When CaNiC in P42/mmc, No. 131 (using the CaNiN cell parameters) is calculated with r2SCAN meta-GGA, the lowest optical phonon at the zone centre (negative if imaginary) is 91.62 cm⁻¹. When YPt3P in P4mm, No. 99 ((001) biaxial strain, ε∥ = -3%, ε⊥ = 0) is calculated with r2SCAN meta-GGA, the lowest optical phonon at the zone centre (negative if imaginary) is 87.06 cm⁻¹. When IrPtNiSi3 in R3m, No. 160 is calculated with HSE06 hybrid DFT, the lowest optical phonon at the zone centre (negative if imaginary) is 73.85 cm⁻¹. We ran PBEsol+SOC on RbZn4P2As in P4/mmm, No. 123 and found that its lowest optical phonon at the zone centre (negative if imaginary) is -64.42 cm⁻¹.